Formula & Case & Method & Remark & Quadrupole coupling C_Q of ¹⁷O [MHz] & Field-gradient asymmetry η \\
\hline
underdense amorphous InGaZnO₄ of density 5.24 g/cm³ & O atom (bonded to 1 In and 3 Zn; 3.75 Å from the defect) at an O vacancy (charge +2; the missing O was bonded to 1 In, 1 Ga and 1 Zn; nearest metals In at 2.6 Å, Zn at 2.9 Å and Zn at 3.4 Å) & r2SCAN meta-GGA & such values missed their lab check; a learned potential made the glass; includes a lasting rearrangement of the glass & 2.14 & 0.66 \\